Simulation summary

orthorhombic MgCa4Si2N6 (Fddd, orthorhombic), La substitutional on Ca (LaCa), Wyckoff site 16g, x = 0.12, y = 0.12, z = 0.47, growth conditions minimizing the defect's E_form; r²SCAN with HSE06 band edges (remark: further charges may be stable); formation energy (EF = Eg/2): -0.02 eV
cubic Bi4Cu3La3 (I-43d, cubic), Mg substitutional on Cu (MgCu), at the allowed chemical potentials that minimize its formation energy; r²SCAN+rVV10 with HSE06 band edges; E_form at the VBM (q = +1): 0.90 eV; E_form at the VBM (q = 0): 1.43 eV
NaNb3O8 (Ibam), (011) surface, ending in O over O and 2 O, from the bulk band edges; HSE06; E_vac − E_VBM: 8.4 eV
chalcopyrite CuInSe2 (I-42d), F on Se's site, in the growth that favours it most; r²SCAN with HSE06 band edges (remark: further charges may be stable); E_form at the VBM (q = +1): 0.64 eV; E_form at the VBM (q = 0): 1.39 eV; E_form at the VBM (q = -1): 2.51 eV